crystal & symmetry & system & theory & result \\
\hline
TaFeNi2 & P4/mmm & - & PBEsol & average DOS within approximately ±0.2 eV of the Fermi level 0.886 states/eV per atom; ⟨vF⟩ 1.869 10⁵ m/s; degree of spin polarisation around EF -73.71 %; maximum site-projected spin moment 0.848 μ_B; structural energy difference relative to the Amm2 form 1.05 meV per atom \\
tetragonal Pb6SiGeO2 & P4/mmm, tetragonal & lattice parameters set to Ca6SiGeO2 values & r2SCAN & average DOS within approximately ±0.2 eV of the Fermi level 0.146 states/eV per atom \\
trigonal CoFe2 & P-3m1, trigonal & (0001) in-plane biaxial strain of +1.2% & r2SCAN & average DOS within approximately ±0.2 eV of the Fermi level 0.373 states/eV per atom; ⟨vF⟩ 6.309 10⁵ m/s; degree of spin polarisation around EF -31.75 %; maximum site-projected spin moment 2.866 μ_B; μ_orb of the most magnetic element 0.056 μ_B; energy relative to the unstrained structure 4.341 meV per atom \\
monoclinic PtNiGe2 & P21/m, monoclinic & - & HSE06 & average DOS within approximately ±0.2 eV of the Fermi level 0.177 states/eV per atom \\
orthorhombic Ga3Cd & Cmmm, orthorhombic & - & r2SCAN-L & average DOS within approximately ±0.2 eV of the Fermi level 0.341 states/eV per atom; ⟨vF⟩ 12.01 10⁵ m/s \\
cubic TaSn2TiO6 & Fm-3m, cubic & - & PBEsol & average DOS within approximately ±0.2 eV of the Fermi level 0.345 states/eV per atom \\
monoclinic AlInPSb & P21/m, monoclinic & - & r2SCAN & average DOS within approximately ±0.2 eV of the Fermi level 0.281 states/eV per atom \\
monoclinic BiSn2Ag & P21/m, monoclinic & - & OFR2 & average DOS within approximately ±0.2 eV of the Fermi level 0.451 states/eV per atom \\